Q: What does B2GP-PLYP-D3(BJ)//ωB97X-D3(BJ) give for e + ScCl3(pyridine) → ScCl3⁻ + pyridine (dissociative attachment, gas phase) (py: pyridine) (remark: not checked against measurements)?
A: The 0 K thermochemical threshold energy is 0.06 eV.

Q: What does optB88-vdW//rev-vdW-DF2 give for Ru(C2H4)Cl3(a) → RuCl3(a) + C2H4(a), RuAl(110), Al/Ru termination (remark: this method puts whole depositions too far uphill)?
A: The reaction energy relative to isolated adsorbed species, without coadsorbate interactions is 0.22 eV.

Q: What does HSE06 give for Hf on Si's site next to Zr on Si's site in α-quartz SiO2 (P3221) (in its lowest form at each charge) (remark: the pair may not be bound; not checked against measurements)?
A: The relaxation volume in charge state 0 is 42.9 Å3, the dE_f/dε for biaxial strain in the (001) plane, tension positive, q = 0 is -169 meV/%, the lowest slope of formation energy vs. tensile strain among defect orientations, uniaxial stress along [100], charge 0 is -119 meV/% and the dE_f/dε for uniaxial stress ∥ [100] (ε > 0 in tension, q = 0, max. over orientations) is -56 meV/%.

Task: estimate the HISS + one-dimensional multiphonon theory with HSE06 coupling result for tantalum substituting for gallium (Ta_Ga) in CuAu-I ordered InGaAs2 (μ_tot(q = +2) = 0 μB, μ_tot(q = +1) = 1 μB) (remark: other routes probably dominate; such values missed their lab check badly, and real capture can be far faster).
Answer: direct MPE electron capture cross section at 300 K (initial charge +2) 1.3e-23 cm² and σ_p (direct multiphonon, 300 K, q = +1) 5.7e-20 cm²